Au substituting for W in amorphous W2N, mean of the per-site values; RPBE on r2SCAN geometries (remark: not checked against measurements; a learned potential made the glass; sites were chosen for an easy hop of the host's atom); dopant–vacancy pair binding energy, adjacent W vacancy, positive if attractive: 0.17 eV
solid C4H16B2N2 (SMILES C[N+]1(C)[BH2-][N+](C)(C)[BH2-]1), molecular crystal, space group P-1, 1 formula unit per primitive cell; r2SCAN-D4//rev-vdW-DF2 (remark: the same calculation in rev-vdW-DF2 missed its lab check on differences between like compounds; melting and decomposition are ignored); log10 VP (Pa, -25 °C): 1.8; log10 VP (Pa, 25 °C): 3.9; log10 VP (Pa, 75 °C): 5.4; solid–vapour equilibrium temperature at 1 Torr: 255 K
OH-terminated amorphous Al2O3 (7.2 OH nm⁻²), butanal adsorbed, lateral cell area 1.11 nm², under 10 Pa of gas; transition-state theory on HSE06-D3(BJ)//r2SCAN+rVV10 (remark: not checked against measurements; includes a surface proton's move; one patch of a glass that a learned potential made; the slab has a lower form); common logarithm of the fraction of sites occupied by the intact molecule at equilibrium at 250 °C, disregarding reactions: -3.6
amorphous InGaZnO4 quenched at 270 K/ps, O atom (bonded to 1 Ga and 2 Zn; 3.28 Å from the defect) at an O vacancy holding one H (charge +1; as H on metal; the missing O was bonded to 1 In and 3 Zn; nearest metals Zn at 1.9 Å, Zn at 1.9 Å, Zn at 2.3 Å, In at 2.4 Å and Ga at 3.6 Å); r2SCAN (remark: such values missed their lab check; a learned potential made the glass); ¹⁷O QCC (C_Q): 3.75 MHz; EFG tensor asymmetry: 0.25
Ti-doped polar orthorhombic HfO2 (Pca2₁) with Ti on 6.25% of cation sites, stress-free, one Hf30Ti2O64 SQS, monodomain, 1 = long axis, 3 = polarization direction with fluorite as the nonpolar reference; r2SCAN+rVV10 (remark: not checked against measurements); piezoelectric stress coefficient e33: -1.55 C/m²; piezoelectric stress coefficient e31: -2.16 C/m²; piezoelectric stress coefficient e32: -1.74 C/m²; piezoelectric stress coefficient e15: -0.38 C/m²; piezoelectric stress coefficient e24: 0.65 C/m²
hexagonal CdSe, Sb replacing Se; DD-RSH-CAM (remark: this method missed its lab check on levels); zero-phonon line for electron capture in charge state 0: 0.91 eV; Franck–Condon relaxation energy on electron trapping by the 0 charge state: 0.40 eV; mean phonon energy ħω for electron capture at q = 0: 18 meV; Huang–Rhys factor (lower bound) for electron capture in the 0 charge state: 22.9; classical nonradiative multiphonon (NMP) barrier for electron capture in charge state 0: 0.16 eV; PL peak position for radiative electron capture by the 0 charge state: 0.50 eV
ZrO2 in the amorphous state, one Ne atom, guest at the saddle point in one glass model's migration bottleneck, inside a ring with 5 Zr and 5 O members, centred 1.61 Å from the nearest atom before gas insertion, tightest contact Ne to O 2.12 Å; r2SCAN+rVV10 (remark: a learned potential made the glass; bonds of the glass change); maximum guest harmonic frequency in the frozen-host approximation: 440 cm^-1; ω_harm of the guest (2nd highest mode, fixed host): 340 cm^-1
amorphous 3:1:2 indium-gallium-zinc oxide, Zn atom (bonded to 4 O at 1.92 to 2.02 Å), defect-free, melt-quenched sample 3; HSE06 on r2SCAN geometries (remark: such values missed their lab check; a learned potential made the glass); electric quadrupole interaction constant C_Q(⁶⁷Zn): 20.0 MHz
bare Ru(0001) surface, reaction Hf(NMe2)4 → C8H23HfN4* + H* (by C-H scission; Hf(NMe2)4 = tetrakis(dimethylamido)hafnium) at a full inhibitor layer of trimethylamine (bound by NMe3 → C3H8N* + ½ H2; 3.2 per nm²), 1.57 nm² periodic slab model; rev-vdW-DF2//r2SCAN+rVV10 (remark: not checked against measurements); transition-state energy relative to the separated reactants: 0.72 eV; transition-state energy relative to the adsorbed state: 1.40 eV; TS energy on the inhibited surface relative to that on the uninhibited surface, each at its best site: 3.56 eV; adsorbed-product state energy with respect to the isolated reactants: 0.19 eV
zinc blende InP (F-43m), Rh replacing In; r2SCAN+rVV10 with HSE06 band edges (remark: less sure for a partly filled d or f shell); ε(0/+1) − Ev: 0.66 eV; Ec − ε(0/+1): 0.75 eV; ε(-1/0) − Ev: 0.94 eV; Ec − ε(-1/0): 0.47 eV; vs experimental value: InP (F-43m): defect level above the valence band 0.73 eV (for Rh, single acceptor, substitutional on cation site, hole trap, approximate, deep level transient spectroscopy)
amorphous Si3N4 with surface densities of 4.3 NH2 and 4.3 NH per nm², tricarbonyl(1,3-cyclohexadiene)ruthenium adsorbed on a full inhibitor layer of butanal (bound by butanal → C4H8O*; 0.9 per nm²), 1.16 nm² periodic slab model; r2SCAN+rVV10 (remark: not checked against measurements; one patch of a glass that a learned potential made; the slab has a lower form); E_ads of the molecule (negative = bound): -0.82 eV
polar Pca2₁ phase of ZrO2 with 6.25 cat.% Y and compensating vacancies on 1.56% of O sites, (001) film, -2% biaxial strain, Zr30Y2O63 SQS cell, single domain, axis 1 = long axis, axis 3 ∥ P (fluorite reference); r2SCAN+rVV10; clamped-ion C33: 435 GPa
aqueous cleavage of the Si-N bond of Si(OPO(OH)2)(OH)2-NHSiH3 (a cluster model of nitride in phosphoric acid) by water (helped by H3PO4), microsolvated by 3 extra waters, 1 mol/L etchant, associative route; ωB97M-V/SMD//B3LYP-D4 (remark: this method missed its lab check); ΔG of the reactant complex vs. separated reactants (25 °C): 0.6 kJ mol⁻¹; G(TS1) − G(separated reactants) for Si–O formation at 25 °C: 16.8 kJ mol⁻¹; ΔG(INT1, adduct) at 25 °C relative to separated reactants: -2.4 kJ mol⁻¹; Gibbs free energy of the second intermediate (adduct) relative to the separated reactants at 25 °C: -4.2 kJ mol⁻¹; Gibbs free energy change from the isolated reactants to transition state 3 (silicon–nitrogen bond scission) at 25 °C: 3.5 kJ mol⁻¹; ΔGPC relative to isolated reactants (T = 25 °C): -65.2 kJ mol⁻¹
elementary step CHOH* + * → COH* + H* on Mo(321); rev-vdW-DF2 (remark: not checked against measurements); ΔrE for separately adsorbed species: -0.74 eV
clean C54 TiSi2(001) surface, Cl atom (bonded to Ti of the surface) of reacted MoO2Cl2 (split into ClMoO2 (on Si and Ti) and Cl (on Ti)), at a coverage of 0.64/nm²; r2SCAN+rVV10 (remark: the thin slab distorts; the surface is metastable, as it has a lower form; other products may be lower); adsorbate–surface Cl–Ti bond length: 2.28 Å; vertical offset Δz from the highest non-H atom of the pre-adsorption surface: 2.4 Å
OH-terminated amorphous SiO2 (4.1 OH nm⁻²), reaction O-H* + MoO2Br2 → O-MoO2Br* + HBr at a full inhibitor layer of bis(dimethylamino)dimethylsilane (bound by SiMe2(NMe2)2 + H* → SiC4H12N* + C2H7N; 2.1 per nm²), less one molecule per cell,, 1.45 nm² periodic slab model; rev-vdW-DF2//r2SCAN+rVV10 (remark: not checked against measurements; one patch of a glass that a learned potential made; the reference layer relaxed to a lower form; the slab has a lower form); adsorbed-product state energy with respect to the isolated reactants: -0.05 eV; overall energy change of reaction from isolated reactants to isolated products: 0.00 eV